First-principles data

Crystal & Space group & System & Functional & Computed minimum direct band gap [eV] \\
\hline
MgCd3SSe3 & R3m & - & TASK & 2.397 \\
tetragonal ZnPbP2 & I-42d, No. 122 & - & B1WC & 0.534 \\
monoclinic YScAl2N4 & C2/m, No. 12 & +2.4% biaxial strain parallel to (010) & LDA & 1.241 \\
trigonal ordered Rb0.5K0.5ZnP & P-3m1, No. 164 & - & WC & 0.809 \\